Simulation summary

DFT (r2SCAN) predicts that YMnPt₆ [P4/mmm] has a lattice parameter a of 4.012 angstrom and a unit-cell parameter c of 8.011 angstrom. DFT (r2SCAN) predicts that Ag incorporated on the Fe sublattice in B2 iron monosilicide (3.7% Ag substitution) has a lattice parameter a of 2.745 angstrom, an average distance from the impurity site to the 8 nearest atoms of 2.486 angstrom and a ΔV/V (per-atom volumes) of 1.964 %. DFT (r2SCAN) gives Sn8Si7C [P1] a lattice parameter a of 4.123 angstrom, a unit cell dimension b of 9.357 angstrom and a unit-cell parameter c of 11.03 angstrom. hybrid DFT (HSE06) gives S incorporated on the I sublattice (next to 2 Ca and 1 Sr) in a sheet of Sr₂CaI₆ (1/18 substitution) a lattice parameter a of 4.769 angstrom, a unit cell dimension b of 24.26 angstrom, a geometric thickness (center to center of the outermost atoms) of 3.717 angstrom, an average distance from the impurity site to the 3 nearest atoms of 2.851 angstrom and a ΔA_atom/A_atom of -0.357 %. hybrid DFT (HSE06) predicts that Cd₂Hg₂SeTe₃ [Pmm2] has a lattice parameter a of 4.579 angstrom, a unit cell dimension b of 9.149 angstrom and a unit-cell parameter c of 6.446 angstrom. DFT (r2SCAN) predicts that Bi substituting for S in a sheet of TaS2 (1 in 24) has a lattice parameter a of 3.393 angstrom, a geometric thickness (center to center of the outermost atoms) of 3.759 angstrom, an average distance from the impurity site to the 3 nearest atoms of 2.908 angstrom and a ΔA_atom/A_atom of 0.507 %. DFT-PBEsol gives Fe incorporated on the Co sublattice (site 1 of 2) in Ti₃TaCo₈ [P4̄m2] (6.25% Fe substitution) a lattice parameter a of 4.652 angstrom, a unit-cell parameter c of 6.578 angstrom, an average distance from the impurity site to the 6 nearest atoms of 2.311 angstrom and a ΔV/V (per-atom volumes) of 0.142 %. DFT (r2SCAN) predicts that Hf incorporated on the Zr sublattice in barium zirconium oxide [R3̄c] (1/6 substitution) has a lattice parameter a of 5.941 angstrom, a unit-cell parameter c of 14.55 angstrom, an average distance from the impurity site to the 6 nearest atoms of 2.089 angstrom and a ΔV/V (per-atom volumes) of -0.303 %.